* HfCl$_{2}$/HfSi(210) (Si termination, lattice parameters b < c < a): rev-vdW-DF2 minimum adsorbate–surface Hf–Si distance 2.54 Å, shortest hafnium-hafnium bond from adsorbate to surface 3.06 Å, minimum adsorbate–surface Cl–Hf distance 2.68 Å, longest hafnium-chlorine bond length in the adsorbate 2.44 Å